Simulation summary

metal-ferroelectric-metal stack of (001)-oriented P4mm PbZr0.5Ti0.5O3 and Cr(001) electrodes at zero bias, 16 cation planes thick, ending in (Zr,Ti)O2 below and PbO above, ordered alloy, bcc Cr strained to fit the film, abrupt single-domain model, at the bottom electrode; r²SCAN+rVV10 (remark: this method missed its lab check; sensitive to spin; carriers spilled into the film in r2SCAN+rVV10, so barriers and fields reflect a pinned band edge, not the interface; includes any change in the interface's bonding); screening length λ_eff: 0.031 angstrom